Computed values

gaseous NiCl2(cod)⁺, rearranged, cation of: dichloro(1,5-cyclooctadiene)nickel by ωB97M-V//ωB97X-D3(BJ) (remark: spin-contaminated) => ground-state 2S + 1 value 2
β-Si3N4(0001) with 6.0 OH and 6.0 NH per nm², reaction N-H* + Hf(NMe2)4 → N-Hf(NMe2)3* + HNMe2 (Hf(NMe2)4 = tetrakis(dimethylamido)hafnium) at a full inhibitor layer of bis(dimethylamino)dimethylsilane (bound by SiMe2(NMe2)2 + H* → SiC4H12N* + C2H7N; 2.0 per nm²), 1.50 nm² cell, gas at 10 Pa by transition-state theory on r2SCAN+rVV10 (remark: not checked against measurements; a surface atom is drawn up, over an unknown barrier; from a constrained structure, not a true saddle; other bonds change too; the final products' energy is unknown; the slab has a lower form; with estimated vibrations) => log10 of the site-normalised net rate (s⁻¹) at 150 °C, parallel reactions not considered -55.7, log10 of the site-normalised net rate (s⁻¹) at 250 °C, parallel reactions not considered -45.6, log10 of the site-normalised net rate (s⁻¹) at 350 °C, parallel reactions not considered -38.7
free-standing HfO2 slab (parent phase: polar orthorhombic Pca21, orientation: (011), cation layers: 8), polarization along c, H2O adsorbed on both sides, 3 per side per 37 Å² surface cell by r2SCAN+rVV10 (remark: not checked against measurements) => relaxation of the metal-layer spacing d_7,8 compared with the bulk crystal (first layer on the positive side of the polarization) 1.9 %
HF-promoted aqueous hydrolysis of SiCl(OH)2-Cl at the Si-Cl bond, 3 extra explicit H2O, [etchant] = 1 M, associative pathway by B3LYP-D4/C-PCM (remark: this method missed its lab check) => ΔG at 25 °C from the lower to the upper of the two points defining the ωB97M-V barrier 53.1 kJ/mol
Ru(0001) with a quarter monolayer of atomic oxygen adsorbed at hcp hollows in a (2×2) arrangement, C atom (bonded to H and 2 C, and to Ru of the surface; one of 4 alike) of intact adsorbed benzaldehyde, adsorption density 0.99 nm⁻² by r2SCAN on r2SCAN+rVV10 geometries (remark: a bond of the surface opens) => Q_Bader of C (ground state) -0.11 e, net Bader charge of the core-ionized carbon atom, core-hole charge included -1.21 e, increase in the adsorbate's Bader electron population with the core hole (an overestimate of the charge transfer) 0.87, CLS_max − CLS_min for C 1s over like atoms (initial state) 0.64 eV
clean TiN(100) surface after uptake of 22.4 O atoms/nm², reaction O(g) → O(surface), 0.71 nm^2 surface supercell by rev-vdW-DF2//r2SCAN+rVV10 (remark: not checked against measurements; a rebuilt layer, which a real surface needn't reach; the slab may be too thin) => mean energy change of the reaction on going from zero to this coverage -5.95 eV
(101) face of alpha-cristobalite SiO2 carrying 4.9 hydroxyls per square nanometre as single silanols, N atom (in C6H18HfMgN3O; bonded to 2 C, Hf and Mg) of the adsorbed product of the step Mg-O-H* + Hf(NMe2)4 → Mg-O-Hf(NMe2)3* + HNMe2 (earlier: MgCp2 binds at O-H and loses Cp as CpH, then H2O replaces the grafted group's Cp with OH, releasing CpH), adsorption density 0.61 nm⁻² by r2SCAN+rVV10 (remark: the product may have lower forms) => minimum bond distance r_min(N–C) 1.46 Å, maximum N–C bond length 1.47 Å, r(N-Hf) 2.15 Å, r(N-Mg) 2.19 Å, Δz above the uppermost heavy atom of the adsorbate-free surface 2.7 Å
the gas-phase ion-pair formation e⁻ + SiF(NH2)2 → SiF(NH2)⁺ + NH2⁻ + e⁻ by B2GP-PLYP-D3(BJ)//ωB97X-D3(BJ) (remark: not checked against measurements) => thermodynamic threshold (T = 0 K) 11.08 eV
formation of [Ru(NH3)6]²⁺ from [Ru(NH3)5(H2O)]²⁺ and NH3 in aqueous solution with release of H2O by ωB97M-V/C-PCM//B3LYP-D4 with no outer waters (remark: the same calculation in ωB97M-V/SMD missed its lab check) => common logarithm of the equilibrium binding constant at 25 °C 5.7
rocksalt-structured GaN with substitutional B at a cation fraction of 2.08%, zero pressure, one Ga47BN48 SQS by DFT-LDA (remark: the same calculation in r2SCAN+rVV10 missed its lab check) => relative energy with respect to the wurtzite phase 877.5 meV per formula unit
AlH2I(a) → AlH2(a) + I(a) on the Al-terminated (110) face of Al3Ta by harmonic transition-state theory on r2SCAN+rVV10//rev-vdW-DF2 (remark: the same calculation in rev-vdW-DF2 missed its lab check on barriers) => log10(k_f/s⁻¹) at 200 °C 6.9, log10(k_f/s⁻¹) at 300 °C 8.0, log10(k_f/s⁻¹) at 400 °C 8.7, 300 °C reverse rate constant per site at unit coverages, log10(k/s⁻¹) 11.6, log10 of the reactive sticking coefficient at 300 °C 0.0
bond scission of adsorbed WOF4 that gives WOF3* and F* on tungsten (110) by harmonic transition-state theory on r2SCAN+rVV10//rev-vdW-DF2 (remark: the same calculation in rev-vdW-DF2 missed its lab check on barriers) => log10(k_f/s⁻¹) at 200 °C 11.0, log10(k_f/s⁻¹) at 300 °C 11.4, log10(k_f/s⁻¹) at 400 °C 11.6, 300 °C reverse rate constant per site at unit coverages, log10(k/s⁻¹) 4.1, log10 of the reactive sticking coefficient at 300 °C 0.0
gas-phase dissociative ionization e⁻ + Mo(CO)2(CNMe) → Mo(CO)(CNMe)⁺ + CO + 2 e⁻, CNMe: methyl isocyanide by ωB97M-V//ωB97X-D3(BJ) (remark: not checked against measurements; unsure, as CCSD(T) disagrees) => thermodynamic threshold (T = 0 K) 7.72 eV
otherwise H-covered Si(001)-2×1, reaction SiH4(g) → SiH3* + H* (dissociative adsorption) at the two atoms of one dimer (bare Si and bare Si), 2.36 nm² cell by transition-state theory on HSE06-D3(BJ)//r2SCAN+rVV10 with a ωB97M-V cluster correction (remark: r2SCAN+rVV10 missed its lab check on barriers) => log10 of the reaction rate per free site in s⁻¹ from the gas at 1 Torr and 400 °C 2.6, log10 of the reaction rate per free site in s⁻¹ from the gas at 1 Torr and 600 °C 2.7, log10 of the reaction rate per free site in s⁻¹ from the gas at 1 Torr and 800 °C 2.8, log10 of the reaction rate per free site in s⁻¹ from the gas at 1 Torr and 1000 °C 2.9, log k (base 10, s⁻¹) referenced to the adsorbed state, T = 400 °C 9.5, log k (base 10, s⁻¹) referenced to the adsorbed state, T = 600 °C 10.1
surface reaction CCHCHCHO(ads) + O(ads) → CCHCCHO(ads) + OH(ads) on Mo(321) by r2SCAN+rVV10//rev-vdW-DF2 (remark: the same calculation in rev-vdW-DF2 missed its lab check) => E_act vs. separately adsorbed reactants 1.82 eV
the gas-phase ligand exchange Ir(acac)(CO)2 + AlH3 → IrH(CO)2 + AlH2(acac), acac: acetylacetonate by r2SCAN-D4//ωB97X-D3(BJ) (remark: not checked against measurements; part of the path wasn't followed, so the barrier may be higher) => enthalpy change at 298 K from the separated reactants to the singlet activated complex of step 2 of 2 -134.1 kJ/mol
bond scission of adsorbed CH3 that gives CH2* and H* on cobalt (0001) by harmonic transition-state theory on optB88-vdW//rev-vdW-DF2 (remark: the same calculation in rev-vdW-DF2 missed its lab check on barriers) => log10(k_f/s⁻¹) at 200 °C 7.2, log10(k_f/s⁻¹) at 300 °C 8.3, log10(k_f/s⁻¹) at 400 °C 9.1, 300 °C reverse rate constant per site at unit coverages, log10(k/s⁻¹) 8.6
amorphous HfSiO4 network, reaction Si-O + H2O → Si-OH + H-O of one molecule with one Si-O bond, lowest-lying among such bonds considered by r2SCAN+rVV10 (remark: barely checked against measurements; a learned potential made the glass; probably about 0.2 eV too low, to judge by coupled cluster on molecules; the search is unsure in glasses with a metal; the attacked bond doesn't fully break) => TS energy (relative to the isolated molecule and bare glass) -0.43 eV
ZnGaInO4 (P2/m), antisite zinc on the indium sublattice, Ga and Zn ordered in rows, charge 0, spin 1/2, on the In site with 6 O at a mean 2.19 Å, about C2h symmetry, nucleus: In with 6 O at 2.16 to 2.23 Å, 2.18 Å from the atom with the most spin, mean of 4 alike by HSE (remark: the isotropic part lacks core polarization) => Fermi contact hyperfine parameter a of ¹¹⁵In -37.2 MHz, axial hyperfine parameter b for indium-115 (with A∥ = a + 2b) -0.34 MHz
Ce-substituted Pca2₁ Hf0.5Zr0.5O2, 12.5% of cation sites, ε_biax = +2%, (001) film, one Hf14Zr14Ce4O64 SQS, monodomain, axes: 1 long, 3 along P (P = 0 in fluorite) by r2SCAN+rVV10 (remark: not checked against measurements) => d33,f along the film normal -7.02 pm/V
HCl-covered hydroxylated α-Al2O3(0001) (bridging OH 15.3 nm⁻², HCl 4.4 nm⁻²), 1.37 nm^2 surface supercell by rev-vdW-DF2//r2SCAN+rVV10 => change in vacuum level on surface modification, aligned to the potential in the slab interior 2.84 eV
HfZrO4 (Pc), N on O's site next to Si on Hf's site, an ordered alloy, in its lowest form at each charge by HSE (remark: not checked against measurements) => change in defect formation energy at -1.5% volumetric strain under hydrostatic deformation, charge state -1, Fermi level at the VBM 162 meV, change in defect formation energy at +1.5% volumetric strain under hydrostatic deformation, charge state -1, Fermi level at the VBM -158 meV, ΔE_form (-2% biaxial strain, (001) plane, q = -1, E_F at VBM) 229 meV, ΔE_form (+2% biaxial strain, (001) plane, q = -1, E_F at VBM) -292 meV, ΔE_f (q = -1, E_F = E_VBM) at -1% strain under uniaxial stress along [100] 28 meV, ΔE_f (q = -1, E_F = E_VBM) at +1% strain under uniaxial stress along [100] -40 meV
amorphous indium gallium zinc oxide with an atomic ratio of In:Ga:Zn = 1:2:1, O atom (bonded to 1 In, 1 Ga and 1 Zn at 1.83 to 2.16 Å), quenched structure 2, no defects by HSE06 on r2SCAN geometries (remark: such values missed their lab check; a learned potential made the glass) => ¹⁷O quadrupole coupling constant (C_Q) 4.64 MHz
amorphous indium gallium zinc oxide with an atomic ratio of In:Ga:Zn = 1:1:4, O atom (neighbours Ga at 1.83 Å (which has 4 O), Zn at 1.92 Å (4 O), Zn at 1.98 Å (4 O)), quenched structure 2, no defects by r2SCAN ΔSCF (remark: not checked against measurements; a learned potential made the glass) => O 1s BE shift vs. mean O BE of the defect-free film -0.05 eV
gas-phase reaction Ge(NMe2)4 + HF → GeF(NMe2)3 + HNMe2 by ωB97M(2)//PBE0-D3(BJ) (remark: not checked against measurements) => reaction enthalpy change, ΔH_rxn (298 K) -58.2 kJ/mol
Cu (111), bare, inhibitor layer of (dimethylamino)trimethylsilane (bound by SiMe3(NMe2) → SiC5H14N* + ½ H2), 1.48 nm² supercell, coverage of 0.7 molecules/nm² by r2SCAN+rVV10 (remark: this layer may not form) => mean d_C-Cu at the adsorbate-surface interface 2.21 Å, mean d_N-Cu at the adsorbate-surface interface 2.15 Å, mean net Bader charge of the largest adsorbed fragment per molecule -0.23 e, dipole moment change per cell with respect to the uninhibited surface (positive end outward = positive) 0.79 e Å
amorphous indium gallium zinc oxide with an atomic ratio of In:Ga:Zn = 3:1:1, Zn atom (bonded to 4 O at 1.92 to 2.01 Å), quenched structure 3, no defects by HSE06 on r2SCAN geometries (remark: such values missed their lab check; a learned potential made the glass; the sign means little, as η is near 1) => QCC C_Q for Zn-67 -15.1 MHz
AlPt (P213), off-center C_Al by GGA-PBEsol (remark: not checked against measurements) => E_f − E_f,min for C sites, Pt-rich limit bounded by zero native defect formation energy 0.00 eV, E_f − E_f,min for C sites, Al-rich limit bounded by zero native defect formation energy 2.03 eV, formation energy above that of the most favorable C site, for chemical potentials at the middle of their allowed range 0.80 eV
adsorbate-free Si(001)-(2×1) surface whose three outermost layers are germanium, reaction SiH3CH3(g) → SiH2CH3* + H* (dissociative adsorption) at the two atoms of one dimer (bare Ge and bare Ge), periodic surface cell, 2.36 nm² by transition-state theory on HSE06-D3(BJ)//r2SCAN+rVV10 (remark: r2SCAN+rVV10 missed its lab check on barriers) => log k (base 10, s⁻¹) referenced to the adsorbed state, T = 800 °C 9.7, log k (base 10, s⁻¹) referenced to the adsorbed state, T = 1000 °C 10.2
decomposition of SiH2Br* into SiHBr* and H* over Si/Ti-terminated TiSi2(131) in the C54 phase (lattice constants ordered a < b < c) by harmonic transition-state theory on RPBE//rev-vdW-DF2 (remark: the barrier may be too low, as DFT didn't follow the whole path) => log10(k_f/s⁻¹) at 200 °C 9.4, log10(k_f/s⁻¹) at 300 °C 10.1, log10(k_f/s⁻¹) at 400 °C 10.6, 300 °C reverse rate constant per site at unit coverages, log10(k/s⁻¹) 7.9
C2H4 adsorbed on bare NiAl(110), coverage 1.08 per nm², intact by vdW-DF2 (remark: the same calculation in r2SCAN+rVV10 missed its lab check) => adsorbate binding energy E_b (more negative = stronger binding) -0.18 eV
Si-C hydrolysis step in acidic wet etching of low-k OSG (modeled by the Si(OSiH3)(OH)2-CH3 cluster) with aqueous H3O⁺, dissociative reaction path, 1 M etchant, 3 added explicit waters by ωB97M-V/SMD//B3LYP-D4 (remark: this method missed its lab check; probably too high, as the hydronium must stay beside the bond) => reactant complex (RC) electronic energy relative to infinitely separated reactants -40.0 kJ/mol, electronic energy of the first transition state relative to the separated reactants (Si-C breaks and H transfer) 118.2 kJ/mol, electronic energy of the intermediate relative to the separated reactants (with the bond broken and nothing in its place) 105.7 kJ/mol, electronic energy ΔE of the product complex referenced to the free reactants -104.6 kJ/mol